Calculated properties

Calculations on an O atom (bonded to 1 In and 2 Ga; 2.73 Å from the defect) at an O vacancy (charge +2; the missing O was bonded to 2 In and 1 Zn; nearest metals In at 2.2 Å, Zn at 2.5 Å, Ga at 2.9 Å, In at 3.4 Å and Zn at 3.5 Å) in amorphous InGaZnO4 cooled from the melt at 3 K/ps with r²SCAN (remark: not checked against measurements; a learned potential made the glass; without the cell's charged background, about 0.2 eV higher per unit of positive charge; with the core hole its sign may differ) yield an O 1s binding energy shift in the initial-state approximation, relative to the O mean in the pristine film of 0.40 eV and an initial-state O 1s core-level shift (CLS) from the same atom's binding energy in the pristine structure of 0.48 eV.